Computed values

When Sn_Hf–Si_Hf in monoclinic HfO2 (charge -1, spin 1/2, about C1 symmetry, nucleus: O with 2 Hf at 2.04 to 2.06 Å and 1 Sn at 2.16 Å, 2.16 Å from the atom with the most spin) is calculated with PBEsol on HSE06 geometries (remark: this charge is never the stable one), the isotropic hyperfine interaction with the oxygen-17 nucleus is -24.5 MHz, the electron–nuclear dipolar coupling constant T for ¹⁷O (A∥ = A_iso + 2T) is -7.82 MHz, the oxygen-17 quadrupole coupling constant (QCC) is 1.06 MHz and the Voronoi spin population of the atom is 0.054 electrons.